Computed values

When CdHg₃Te₂Se₂ in C2 is calculated with MS2 (remark: doubtful: it includes the strain energy of another functional's geometry), the energy of mixing ΔE_mix (reference states: CdHg₃Se₄ and CdHg₃Te₄, both in space group I4̄2m) is 4.485 meV atom⁻¹.